DFT results

rev-vdW-DF2 gives the O$_2$ adsorption complex on clean Al(111) (coverage 0.91 per nm², reacted: split into 2 × O (on Al), 1 O-O bond opened) a shortest bond from adsorbate O to surface Al of 1.84 Å.